DFT results

[r2SCAN+rVV10] polar orthorhombic (Pca21) Hf0.5Zr0.5O2 with Ta on 3.12% of the cation sites and N on 1.56% of the anion sites, stress-free, Zr16Hf15TaO63N SQS supercell, one configuration: mean Bader charge of Ta = 2.96 e, mean Bader charge of Hf = 2.73 e, mean Bader charge of Zr = 2.69 e, mean Bader charge of O = -1.35 e, mean Bader charge of N = -1.64 e
[r2SCAN+rVV10] non-crystalline HfF4, reaction Hf* + F* + H2(g) → HfH* + HF(g) at a top Hf atom (originally bonded to 6 F), 1.39 nm^2 surface supercell (remark: not checked against measurements; one site of one small amorphous model): reaction energy of the ligand's uptake = 2.37 eV
[RPBE//PBE0-D3(BJ)] gas-phase reaction SiH3OC(CF3)(CHC(CF3)(O)) → SiH2OC(CF3)(CHC(CF3)(O)) + H: reaction enthalpy at 298 K = 167.1 kJ/mol
[ωB97M-V//ωB97X-D3(BJ)] the gas-phase dissociation MoO2(OH)⁻ → MoO2 + OH⁻ (remark: not checked against measurements): dissociation energy at 0 K = 5.13 eV
[r²SCAN] a-In–Ga–Zn–O with cation ratio In:Ga:Zn = 3:1:1, H atom (of a hydroxyl; nearest O at 0.980 and 1.94 Å; its O has In at 2.16 Å (which has 5 O), In at 2.27 Å (6 O)) at interstitial H (charge -1; as a hydroxyl; nearest metals In at 2.7 Å, In at 2.7 Å, In at 2.9 Å, In at 3.0 Å and Ga at 3.0 Å) (remark: such values missed their lab check, which had only other elements; a learned potential made the glass; metals trap two of the electrons, and in HSE06 such forms are almost never as stable as charge +1): quadrupole coupling C_Q of ²H = 0.251 MHz, field-gradient asymmetry η = 0.01
[rev-vdW-DF2] IrCl(CO)3 + H → Ir(CO)3 + HCl reaction with all species adsorbed on Ir(111) (remark: this method puts whole depositions too far uphill): reaction energy (each species adsorbed separately) = 1.00 eV
[GGA-PBEsol] Co substituted for Si at the Σ3 (112)[1-10] STGB in cubic fluorite-type CoSi2, antisite atoms at a planar density of 1 per 1.04 nm² (remark: not checked against measurements): segregation energy from a substitutional site in bulk CoSi2 (negative if bound) (most stable site) = -0.87 eV
[RPBE//rev-vdW-DF2] *SiCl4 → *SiCl3 + *Cl on NbSi2(10-12) (Si-terminated) (remark: the reactant is unbound in this method, so this means little): activation barrier from the adsorbed reactant = 0.76 eV
[PBEsol on HSE06 geometries] bixbyite In2O3, oxygen self-interstitial neighboring titanium at the indium position, charge 0, spin 1/2, on the In site with 6 O at a mean 2.19 Å, about C1 symmetry, nucleus: Ti with 7 O at 1.85 to 2.23 Å, part of the defect, 1.85 Å from the atom with the most spin (remark: this charge is never the stable one): net spin on the atom (in its Voronoi cell) = -0.036 electrons
[PBEsol (partly with r2SCAN force constants) + T-matrix and Boltzmann transport] zincite (ZnO), bismuth at the zinc position, q = +1, w/o free-carrier scattering, directional avg. (remark: the same calculation in r2SCAN missed its lab check on dopants that give free carriers; the defect's scattering is probably a little low): threshold defect concentration (lowering the lattice thermal conductivity at 300 K by 10%) = 4.1e+18 cm⁻³, threshold defect concentration (lowering the lattice thermal conductivity at 300 K by 50%) = 9.9e+19 cm⁻³
[harmonic transition-state theory on rev-vdW-DF2] surface reaction Pt(CH3)2_ads → Pt(CH2)(CH3)_ads + H_ads on single-crystal Pt(111) (remark: this method missed its lab check on barriers; a stray imaginary mode, so a lower structure may lie near): log10 of the forward rate constant in s⁻¹ (200 °C) = 7.8, log10 of the forward rate constant in s⁻¹ (300 °C) = 8.6, log10 of the forward rate constant in s⁻¹ (400 °C) = 9.2, log10 of the backward rate constant in s⁻¹ (300 °C, per site at unit coverages) = 5.7
[GGA-PBEsol] AlN(10-10) with 1 ML NH2 atop surface Al and 1 ML H atop surface N (one per site), band of the scissor of NH2 bonded to Al and Hf (mixed with the scissor of NH2 bonded to Al; one mode per cell) at the reacting site after the step N-H* + HfCl4 → N-HfCl3* + HCl, supercell cross-section 0.9 nm² (remark: the product may have lower forms): harmonic wavenumber = 1472 cm-1